First-principles data

Crystal; Symmetry; Case; Theory; Remark; Result
(0001)-oriented rhombohedral Au₃Al₂ surface; R3̄m, no. 166; t_film = 10.3 Å; r²SCAN; -; surface energy σ 0.91 J/m2
monoclinic Rh₃Cu; C2/m, no. 12; neutral missing Rh atom (v_Rh) (site 2 of 3), supercell of 32 atoms; optPBE-vdW; -; density of states N(E) averaged over approximately E_F ± 0.4 eV 1.476 states/eV per atom
monoclinic FeIr₄Rh₃; C2/m, no. 12; -; r²SCAN; -; volume per atom 13.9 Å^3/atom
cubic MgCu₅; F4̄3m, no. 216; Pb substituting for Mg (Pb_Mg), substituted fraction x = 1/4; revTPSS; doubtful: it includes the strain energy of another functional's geometry; substitution energy E_sub 0.83 eV
tetragonal IrCo₂Ni; P4/mmm, no. 123; Mn substituting for Co (Mn_Co), doped with 25% manganese; PBEsol+DMFT; -; "maximum long-time d-shell magnetic moment in the paramagnetic phase 3.144 μB; max. instantaneous d moment 3.408 μB"
(001)-oriented monoclinic Ag₂Al surface; C2/c, no. 15; t_film = 4.6 Å; GGA-PBEsol; -; surface energy σ 0.96 J/m2
monoclinic TiAuZnAl; P2/m, no. 10; -; r2SCAN+D3(BJ)-ATM; -; volume per atom 15.4 Å^3/atom
triclinic Co₄Rh₂Ni₅; P1, no. 1; -; r²SCAN; -; ΔE_f 0.00 eV/atom